Computed values

We ran r2SCAN on Mg5ZrIr6 in Cmmm and found that its ε_2^inter(3 eV) is 11 and its ε_2^inter(5 eV) is 8.6.